{"compound": "Cl2Re3Se4Tl", "space_group": "P-1", "system": "at a temperature of 300 K", "method": "r2SCAN+rVV10", "κL along a [W/m-K]": 0.89, "lattice thermal conductivity along [010] [W/m-K]": 0.43, "κL,c [W/m-K]": 0.46}
{"compound": "Zn3CoFe8O16 (zinc cobalt iron oxide)", "space_group": "P-4m2", "system": "at a temperature of 300 K", "method": "r2SCAN+U", "lattice thermal conductivity [W/m-K]": 20, "lattice thermal conductivity κl in the absence of isotopic disorder [W/m-K]": 20, "lattice thermal conductivity κL for 100 nm grains [W/m-K]": 8.0, "lattice thermal diffusivity [mm²/s]": 6.6, "ρc_v [MJ/(m³ K)]": 2.99, "heat-capacity-weighted anharmonic phonon linewidth as a percentage of frequency": 1.9}
{"compound": "AlOF", "space_group": "Pnma", "system": "at 600 K", "method": "r²SCAN", "κL along a [W/m-K]": 4.1, "lattice thermal conductivity along [010] [W/m-K]": 3.5, "κL,c [W/m-K]": 3.4}
{"compound": "Ba2SnSb2 (barium tin antimonide)", "space_group": "Cmc21", "system": "at a temperature of 300 K", "method": "r2SCAN+rVV10", "κL along a [W/m-K]": 1.6, "lattice thermal conductivity along [010] [W/m-K]": 0.85, "κL,c [W/m-K]": 0.92}
{"compound": "MgZnSe2 (magnesium zinc selenide)", "space_group": "Pna21", "system": "at a temperature of 300 K", "method": "r2SCAN+rVV10", "κL along a [W/m-K]": 11, "lattice thermal conductivity along [010] [W/m-K]": 11, "κL,c [W/m-K]": 12}
{"compound": "Mg5CdS6", "space_group": "C2/m", "system": "at 300 K", "method": "r²SCAN", "lattice thermal conductivity [W/m-K]": 4.4, "lattice thermal conductivity κl in the absence of isotopic disorder [W/m-K]": 4.5, "lattice thermal conductivity κL for 100 nm grains [W/m-K]": 3.1, "lattice thermal diffusivity [mm²/s]": 2.1, "ρc_v [MJ/(m³ K)]": 2.09, "heat-capacity-weighted anharmonic phonon linewidth as a percentage of frequency": 2.4}
{"compound": "Zr2FePtSb2 (zirconium iron platinum antimonide)", "space_group": "I-42d", "system": "at a temperature of 600 K", "method": "r²SCAN", "lattice thermal conductivity [W/m-K]": 4.7, "lattice thermal conductivity κl in the absence of isotopic disorder [W/m-K]": 4.8, "lattice thermal conductivity κL for 100 nm grains [W/m-K]": 3.5, "lattice thermal diffusivity [mm²/s]": 2.3, "ρc_v [MJ/(m³ K)]": 2.02, "heat-capacity-weighted anharmonic phonon linewidth as a percentage of frequency": 1.2}
{"compound": "PS2ScSe2", "space_group": "P-1", "system": "at a temperature of 300 K", "method": "r2SCAN+rVV10", "κL along a [W/m-K]": 3.4, "lattice thermal conductivity along [010] [W/m-K]": 2.3, "κL,c [W/m-K]": 0.85}